TASK predicts that a missing O atom near the interface of noncrystalline SiO₂ with the β-Ga₂O₃(2̄01) surface (at a depth of 1.0 Å inside the β-Ga₂O₃, measured from interface 1) (remark: one site in one model; shallow levels aren't counted) has an equilibrium charge state for E_F at E_V of β-Ga₂O₃ of 2 e.